H/Si(111) at a coverage of one H on every top-layer Si atom, etch step (*Si)3Si(OCH3) + HF(g) → (*Si)2SiF(OCH3) + *SiH (HF breaking the Si-Si back bond), 1.15 nm² slab model / r2SCAN+rVV10 (remark: not checked against measurements) / E_ads of the reactant (negative if bound) -0.46 eV / ΔE (separated reactants → product) -0.58 eV
single-silanol-terminated (101) surface of α-cristobalite SiO2 with a hydroxyl density of 4.9 nm⁻², etch step (*O)3Si(CH3) + Cl(g) → (*O)3Si(CH2•) + HCl(g) (Cl• taking H), 1.63 nm² slab model / HSE06-D3(BJ)//r2SCAN+rVV10 with a CCSD(T) cluster correction (remark: not checked against measurements; without the halogen atom's spin-orbit coupling) / E_ads of the reactant (negative if bound) 0.01 eV / net energy change from isolated reactants to isolated products 0.13 eV
otherwise clean GaP(110), reaction AsH3(g) + CH3* → AsH2* + CH4(g) (exchange with a surface group; the molecule's H atom bonds to the surface group's C atom, and the rest of the molecule stays on the surface) at a surface Ga atom, a neighbouring P bears H, 1.25 nm² cell / r2SCAN+rVV10 (remark: not checked against measurements) / E_ads before reaction (negative = bound) -0.81 eV / net energy change from isolated reactants to isolated products -0.90 eV / pre-desorption reaction energy E_rxn (vs. separated reactants) -1.14 eV / gaseous product desorption energy 0.25 eV
clean (10-10)-oriented GaN surface, reaction N2H4(g) → NH2* + NH2* (dissociative adsorption; NH2 goes to the Ga atom and NH2 to the N atom) at two bonded surface atoms (bare Ga and bare N), lateral cell area of 1.32 nm² / rev-vdW-DF2//r2SCAN+rVV10 (remark: not checked against measurements) / reactant adsorption energy (negative if bound) -2.01 eV / reaction energy ΔE, separated reactants → product -1.84 eV